| Formula | Symmetry | Method | Result |
|---|---|---|---|
| triclinic Sr₂AcReO₆ | P1̄ | r²SCAN shifted to the HSE06 gap | index of refraction at 13° to the a-axis for a wavelength of 589 nm 1.82; real part of the refractive index at 589 nm with the electric field 56° off the b axis 1.98; refractive index (589 nm, 32° from c) 2.25 |
| rhombohedral K₃Tl₃PbBr₈ | R3̄m | r²SCAN+rVV10 shifted to the HSE06 gap | n_o(589 nm) 1.95; refractive index along the c axis at 589 nm 1.97 |
| Ba3LaYS6 | R-3c | r²SCAN+rVV10 shifted to the HSE06 gap | n_o(589 nm) 2.37; refractive index along the c axis at 589 nm 2.49 |
| tetragonal FrLiTe | P4/nmm | r²SCAN shifted to the HSE06 gap + SOC | n_o(589 nm) 2.40; refractive index along the c axis at 589 nm 2.36 |